First-principles data

Crystal  Space group  System  Functional  Result
(110) HfZrAg surface  I4mm, #107  9.0 Å slab  HSE  work function 3.75 eV
(100) NbW₂Mo₃ surface  Cmmm, #65  9.0 Å slab  HSE  density of states within about 0.2 eV of the Fermi level 0.533 states/eV per atom
Pb₃CdSSe₃  Cm, #8  -  HSE  calculated smallest direct gap 1.401 eV
Y₃ScAl₄O₁₂  Pm, #6  -  GGA-PBEsol  hole mass (harmonic mean over directions) 1.082 m_e; shear modulus (Hill average) 117.7 GPa; Young's modulus (Hill average) 297.0 GPa; highest zone-centre vibration of the computed cell 718.3 cm⁻¹; energy of mixing from ScAlO3 and YAlO3 in the Pnma structure 11.67 meV/atom; Poisson's ratio (Hill average) 0.261
ZnIn₂Se₂S₂  Cmm2, #35  -  vdW-DF  bulk modulus 36 GPa
Sc3Rh2PdGa3  P31m  neutral Ga-on-Rh antisite, 27-atom cell  MS2  density of states within about 0.4 eV of the Fermi level 0.598 states/eV per atom
Hf5Zr2C7  I4/mmm  -  BEEF-vdW  energy of formation -0.98 eV/atom
(10-10) NbCo surface  P6₃/mmc, #194  4.3 Å slab  GGA-PBEsol  work function 4.32 eV
(110) MgZrN₂ surface  I4₁/amd, #141  11.0 Å slab  DFT-LDA  ionization energy 4.23 eV
VCu₅  P2/m, #10  -  DFT-LDA  net moment 0.34 μB/atom
AgCu₄  C2/m, #12  -  MS1  density of states within about 0.2 eV of the Fermi level 0.293 states/eV per atom
(010) ordered Sn₀.₂₅Si₀.₂₅Ge₀.₅ surface  Pmc2₁, #26  H-terminated 14.2 Å slab  LAK  electron affinity 3.57 eV
Y2VIr3  R-3m  Mo substituting for V, 1 in 4  r²SCAN  density of states within about 0.4 eV of the Fermi level 0.545 states/eV per atom
ordered Sn₁.₅Si₁.₅N₄  P-6, #174  -  mBJ  calculated widest gap near the Fermi level 2.481 eV; calculated gap between filled and empty levels 2.481 eV
(11-20) Ta₂NbWC₄ surface  R3m, #160  4.7 Å slab  GGA-PBEsol  calculated band gap 0.00 eV
SrTiSb2  R-3m  (11-20) surface, 8.2 Å film  HSEsol  calculated band gap 0.45 eV